TM predicts that a neutral O vacancy in Y3InO [P63/mmc] (30-atom cell, from the pure elements) (remark: doubtful: it includes the strain energy of another functional's geometry) has a formation energy of 6.3 eV.